First-principles data

Calculations on Pd3MnO8 (R-3m) with r2SCAN with spin–orbit coupling yield a Mn orbital magnetic moment (spin quantization axis along c) of -0.013 Bohr magnetons and a Mn orbital magnetic moment (spin quantization axis along a) of -0.013 Bohr magnetons.

With r2SCAN+U, we obtain for Ti19O30 (P1) a shear modulus G of 69.3 GPa, a modulus of elasticity of 184 GPa, a negative ratio of transverse to axial strain of 0.33, a crystallographic density Dx of 4.33 g/cc, an inverse volume compressibility of 179 GPa and an AU of 0.15.

With HSE06, we obtain for CrXeF6 (P2_1/c) a computed band gap of 3.45 eV.

With r2SCAN, we obtain for AlAg3Mg2 (Cmmm) an interband part of Im ε(ω) at a photon energy of 3 eV of 8.3 and an interband part of Im ε(ω) at a photon energy of 5 eV of 2.1.